Computed values

Calculations on a surface Ga atom (bonded to 4 O, and to N of the adsorbate; 1.7 Å below the adsorbate-free surface's top heavy atom) beside intact adsorbed HfCp(NMe2)3 on clean amorphous InGaZnO4 (coverage 0.86 per nm²) with HSE06 ΔSCF on r2SCAN+rVV10 geometries (remark: its lab check passed, but had no case like this; one small patch, and a learned potential made the glass; its calibration, in a metal, may not carry over) yield a Ga 2p3/2 binding energy (referenced to the vacuum level of the adsorbate-free surface, calibrated to one measured line) of 1122.96 eV.